r2SCAN+rVV10 predicts that FeI₃ (P3̄1m) has a magnetic moment of 0.00 μ_B/atom. r2SCAN+D4 gives PTeCl (P6₃mc) a magnetic moment of 0.00 μ_B/atom. DFT-r2SCAN gives InAlF4 (P4/mbm) a magnetic moment of 0.00 μ_B/atom. DFT-r2SCAN predicts that EuTiO₃(OH) (C2/m) (remark: the magnetic order is undecided) has a magnetic moment of 0.86 μ_B/atom.